First-principles data

Q: What does HSE06 give for Ga2AlSb3 (gallium aluminum antimonide) in Cm (Imm2 order) (remark: doubtful: it includes the strain energy of another functional's geometry)?
A: The ΔE vs. Cc order is 0.020 meV atom⁻¹.

Q: What does PBEsol give for ScInAlN3 (scandium indium aluminum nitride) in Cm (Cm order with 57% unlike pairs) (remark: doubtful: it includes the strain energy of another functional's geometry)?
A: The ΔE vs. Cc order is 5.291 meV atom⁻¹.

Q: What does HSE06 give for TaNb2P3 (tantalum niobium phosphide) in C2 (remark: doubtful: it includes the strain energy of another functional's geometry)?
A: The ΔE vs. Cc order is -0.077 meV atom⁻¹.

Task: estimate the PET-MAD-S 1.6 (machine-learned potential) result for Nb2AsP in Cm.
Answer: ΔE vs. Cc order 5.957 meV atom⁻¹